| formula | symmetry | theory | bulk modulus K [GPa] |
|---|---|---|---|
| LaCu2BS4 | #152 | r²SCAN | 92 |
| Na2SeO4 | Fddd | r2SCAN+rVV10 | 47 |